Calculated properties

At the r²SCAN level, Mg segregant at the Σ3 (112)[1-10] STGB in bcc Mo (on the most open Mo site of the GB, 1 solute/0.73 nm²) (remark: this method missed its lab check) shows a segregation energy relative to a substitutional site in bulk Mo (negative = favorable segregation) of 0.01 eV.
At the HSE06 level, a pair made of a boron substitutional on germanium and a missing silicon atom (B_Ge–v_Si) in zinc-blende Si0.5Ge0.5 (an ordered alloy, charge 0, spin 1/2, about Cs symmetry, nucleus: Si with 4 Ge at 2.40 to 2.41 Å, 6.06 Å from the atom with the most spin) (remark: the isotropic part lacks core polarization) shows an isotropic part of the ²⁹Si hyperfine tensor of -12.4 MHz and an axial component b of the ²⁹Si hyperfine tensor (A∥ = a + 2b) of -1.82 MHz.
According to transition-state theory with Eckart tunneling on ωB97M-V//ωB97X-D3(BJ), the gas-phase silylation Co(tmeda)Cl2 + Si2H6 → Co(tmeda)(SiH3)Cl + SiH3Cl (tmeda: tetramethylethylenediamine) (remark: not checked against measurements) has a log10 of the ratio of reaction rate to collision rate at 100 °C in the high-pressure limit of -24.3, a log10 of the ratio of reaction rate to collision rate at 200 °C in the high-pressure limit of -20.5, a log10 of the ratio of reaction rate to collision rate at 300 °C in the high-pressure limit of -18.0 and a log10 of the ratio of reaction rate to collision rate at 400 °C in the high-pressure limit of -16.2.
At the LDA level, wurtzite Al0.75Sc0.25N containing 8.33 at.% boron relative to total cations ((0001) epitaxial film, -3% biaxial strain, alloy modeled by one Al32Sc12B4N48 SQS) (remark: not checked against measurements) shows a unit-cell parameter a of 3.091 Å and a c-axis lattice constant of 5.051 Å.